We ran rev-vdW-DF2 on Ru(dmpd)2 adsorbed on Ru(10-15) precovered with 1.2 dmpd per nm² (1.69 nm² cell, dmpd: 2,4-dimethylpentadienyl) (remark: an adsorbed state may be short-lived) and found that its shortest bond from adsorbate Ru to surface Ru is 2.70 Å, its nearest surface Ru distance from adsorbate C is 2.12 Å, its nearest surface Ru distance from adsorbate H is 1.84 Å, its longest Ru–C bond in the adsorbed species is 2.30 Å, its longest C–H bond in the adsorbed species is 1.22 Å and its maximum C-C bond length within the adsorbate is 1.53 Å. We ran PBE0-D3(BJ) on r²SCAN+rVV10 geometries on the reaction Si-O + NH3 → Si-NH2 + H-O of one molecule with one Si-O bond in amorphous HfSiO4 (at one 1.59 Å bond picked as typical, with the attacked Si bonded to 4 O, and the leaving O to 1 Si and 1 Hf at an angle of 157° to the bond) (remark: the same calculation in r2SCAN+rVV10 missed its lab check on reaction energies; a learned potential made the glass; other bonds change too; the search is unsure in glasses with a metal; the attacked bond doesn't fully break) and found that its product-state energy with the free molecule plus empty glass as the zero of energy (negative = more stable) is 0.48 eV. We ran B3LYP-D4/C-PCM on the second transition state in the aqueous oxidation of the Si-H bond of Si(SiH3)3-H (a cluster model of silicon) by HO2⁻ (no further explicit waters, etchant at 1 mol/L, multistep oxidation; at this point: H-O forms, Si-H breaks and O-O breaks) and found that its d(Si–H) for the bond to the leaving group is 1.610 Å and its modulus of the imaginary frequency ω_i is 733 cm-1. When Cu substituting for Si at the C core of a 90° Shockley partial in cubic SiC (space group #216) (Burgers vector 1/6⟨112⟩, line along ⟨110⟩, glide plane (111), core structure: glide set, with the double-period reconstruction, one defect per 12.3 Å of line) is calculated with HSE06 on r²SCAN geometries (remark: the same calculation in r2SCAN missed its lab check in Si), the segregation energy to the dislocation with E_F at VBM + 0.55 eV, sign chosen so that positive means attraction is 1.83 eV and the segregation energy to the dislocation with E_F at VBM + 2.23 eV, sign chosen so that positive means attraction is 1.52 eV. We ran HSE06 on r²SCAN geometries on an H atom (of a hydroxyl; nearest O at 0.979 and 2.10 Å; its O has Ga at 1.87 Å (which has 4 O), Zn at 2.06 Å (4 O), Ga at 2.32 Å (6 O)) at an O vacancy holding two H (charge +2; as one H on metal and a hydroxyl; the missing O was bonded to 2 Ga and 1 Zn; nearest metals Ga at 1.7 Å, Zn at 2.0 Å, Ga at 2.5 Å, Zn at 2.9 Å and Ga at 3.1 Å) in amorphous gallium zinc oxide with an atomic Ga:Zn ratio of 2:1 (remark: such values missed their lab check, which had only other elements; a learned potential made the glass; includes a lasting rearrangement of the glass) and found that its NQCC C_Q for ²H is 0.256 MHz and its η_Q is 0.02. We ran HSE06 on r²SCAN geometries on InGaZnO4 (R3m) with Pb on 11.1% of the Zn sites (1.4×10²¹ cm⁻³) (crystal with Ga and Zn in separate layers, periodic array of neutral dopants, at the undoped r2SCAN lattice, no spin-orbit coupling) (remark: not checked against measurements) and found that its computed Pb s gap-level centroid, E − E_VBM is 1.77 eV, its computed Pb s gap-state band bottom, measured from the valence-band maximum is 1.72 eV, its computed upper band edge of the Pb s-derived gap state, measured from the VBM is 1.83 eV, its electron filling of the in-gap Pb s impurity band is 100 % and its fraction of the Pb s level in the band gap residing on Pb is 32 %. We ran ωB97X-D3(BJ) on the GaH(C2H5)2 + H2 → GaH2(C2H5) + C2H6 protolysis transition state in the gas phase (on the singlet potential energy surface) and found that its distance between the Ga and C atoms of the bond being broken is 2.20 Å, its Mayer bond order of the breaking Ga–C bond is 0.58, its breaking H-H bond distance is 1.06 Å, its breaking-bond H-H bond order (Mayer) is 0.39, its distance between the Ga and H atoms of the bond being made is 1.79 Å and its Mayer's bond order for the nascent gallium-hydrogen bond is 0.47. When interstitial W in B-Nb2O5 (space group C2/c) is calculated with HSE06 (remark: a lower state may be missing; spin-orbit coupling matters here, and is left out; less sure for a partly filled d or f shell; an unsure finite-size correction; a charge may not be stable; the host's gap is unsure; the guest may have taken a host atom's site; this method missed its lab check), the ε(6+/5+) − E_v is 2.71 eV and the E_c − ε(6+/5+) is 1.37 eV. We ran LAK on r²SCAN geometries on an O atom (bonded to 2 In and 2 Zn; 2.86 Å from the defect) at interstitial H (charge -1; as H on metal; nearest metals In at 1.8 Å, Zn at 2.5 Å, Zn at 2.6 Å, Zn at 2.7 Å and Zn at 3.2 Å) in amorphous indium zinc oxide with an atomic In:Zn ratio of 1:3 (remark: such values missed their lab check; a learned potential made the glass; usually not the lowest form at this charge) and found that its NQCC C_Q for ¹⁷O is -2.37 MHz. When the etch step (*O)2Si(OH)2 + H2O(g) → (*O)Si(OH)3 + *OH (H2O breaking the Si-O back bond; once the site has reacted with 1 H2O) on amorphous SiO2 surface with 1.4 free OH/nm² (initial d(Si-O) = 1.61, 1.62, 1.63, 1.63 Å at the reacting Si, 1.63 Å bond broken, cell area 1.45 nm²) is calculated with rev-vdW-DF2//r²SCAN+rVV10 (remark: r2SCAN+rVV10 missed its lab check on barriers; a higher saddle may lie on the way; one patch of a glass that a learned potential made; one site of one small amorphous model; the surface is metastable, as it has a lower form), the activation energy E_a with respect to the adsorbed reactant state is 1.35 eV, the E_TS (relative to separated reactants) is 0.72 eV and the backward barrier is 0.94 eV. We ran RPBE//rev-vdW-DF2 on the reaction Ni(tmeda)* → Ni(CH3N(CH3)CH2CHN(CH3)CH3)* + H* on Al-terminated NiAl(100) (tmeda: tetramethylethylenediamine) (remark: the barrier may be too low, as DFT didn't follow the whole path) and found that its E_a from the adsorbed reactant is 1.09 eV. When gaseous GeH2(iPr) (name: dihydrido(isopropyl)germanium) is calculated with binary-encounter-Bethe (BEB) theory on G0W0 levels//ωB97X-D3(BJ) (remark: not checked against measurements), the total ionization cross section at an incident electron energy of 70 eV is 13.7 Å², the total ionization cross section at an incident electron energy of 100 eV is 12.9 Å², the total ionization cross section at an incident electron energy of 200 eV is 9.85 Å², the total ionization cross section at an incident electron energy of 500 eV is 5.59 Å² and the total ionization cross section at an incident electron energy of 1000 eV is 3.34 Å². We ran HSE06 on r²SCAN geometries on an O atom (bonded to 1 Ga and 2 Zn; 3.74 Å from the defect) at interstitial H (charge -1; as a hydroxyl; nearest metals Ga at 2.4 Å, Zn at 2.4 Å, Zn at 2.8 Å, Zn at 3.0 Å and Zn at 3.1 Å) in amorphous gallium zinc oxide with an atomic Ga:Zn ratio of 1:5 (remark: such values missed their lab check; a learned potential made the glass; metals trap two of the electrons, and in HSE06 such forms are almost never as stable as charge +1; includes a lasting rearrangement of the glass) and found that its NQCC C_Q for ¹⁷O is 5.67 MHz. We ran HSE06 on r²SCAN geometries on a Ga atom (bonded to 4 O; 3.46 Å from the defect) at an O vacancy holding two H (charge +2; as one H on metal and a hydroxyl; the missing O was bonded to 3 Ga; nearest metals Ga at 1.8 Å, Ga at 2.3 Å, Ga at 2.7 Å, Ga at 3.0 Å and Ga at 3.0 Å) in amorphous indium gallium oxide with an atomic In:Ga ratio of 1:2 (remark: such values missed their lab check; a learned potential made the glass) and found that its C_Q(⁷¹Ga) is -17.8 MHz. We ran r²SCAN ΔSCF on r²SCAN+rVV10 geometries on a C atom (in C4H10Ga; bonded to 2 H, C and Ga; one of 2 alike) of the adsorbed product of the step O-H* + GaEt3 → O-GaEt2* + C2H6 on hydroxylated α-Al2O3(0001), with 15.3 bridging OH per nm² (coverage 0.73 per nm²) (remark: not checked against measurements; the product may have lower forms) and found that its C 1s binding energy shift referenced to C bonded to 2 H, C and Ga in gaseous triethylgallium is -1.33 eV and its initial-state C 1s CLS relative to C bonded to 2 H, C and Ga in gas-phase TEGa is -0.51 eV. We ran r²SCAN+rVV10 on a C atom (bonded to 3 H and C; one of 2 alike) of intact adsorbed acetone on hydroxylated monoclinic ZrO2(-111), with 4.5 bridging OH per nm² (coverage 0.75 per nm²) (remark: a bond of the surface opens) and found that its bonded C–H distance is 1.09 Å, its d_C-C is 1.52 Å and its height above the topmost non-hydrogen atom of the adsorbate-free surface is 2.2 Å.